Simulation summary

[DFT-r2SCAN] trigonal PdB (P-3): E_form = 0.0 eV atom⁻¹
[r²SCAN+U] MnSiO3 (P21/c): largest atomic magnetic moment = 4.23 μB, magnetic polarization J = 0.00 T, lowest energy among non-FM spin configurations, referenced to FM = -15 meV per magnetic atom
[r²SCAN+U] orthorhombic VFe2O5 (Cmc21) (remark: not an altermagnet): current spin polarization along the optimal direction = 0.00 %, maximum altermagnetic spin splitting = 0.00 eV, average altermagnetic spin splitting = 0.000 eV
[DFT-r2SCAN] monoclinic Ba2C3 (C2/m): atomic volume = 21 Å³/atom